BEEF-vdW predicts that Cl substituting for Te in 1T-TiTe2 (P-3m1) (1 in 18) has a DOS within ~0.4 eV of EF of 0.583 states/eV per atom.
HSE06 hybrid DFT gives the Vac_Ba^{×} defect in BaSr (No. 194) (in the barium-rich limit, using a cell of 36 atoms) (remark: doubtful: it includes the strain energy of another functional's geometry) an E_f of 1.01 eV.
r2SCAN meta-GGA gives the (100) surface of SrNbIr (P4/nmm) (6.8 Å film) a vacuum work function of 3.25 eV.
r2SCAN meta-GGA gives CdHg4Te5(1 0 0) surface (No. 44) (slab thickness = 9.2 Å) an IP of 5.20 eV.